DFT results

Task: estimate the rev-vdW-DF2 result for the surface step MoO(OH)Br2* + H* → MoOBr2* + H2O* on the Mo/Si-terminated (110) surface of tetragonal MoSi2 (remark: the saddle is only one stage's, and another may be higher; DFT didn't follow the whole path).
Answer: TS Mo···O distance (bond cleavage) 2.18 Å, r(O···H) of the newly forming bond in the transition structure 1.28 Å, absolute value of the transition-state imaginary frequency, frozen slab 1299 cm-1, net QTAIM charge on the adsorbate in the transition state -0.78 e and zero-point energy correction to the forward activation energy -0.01 eV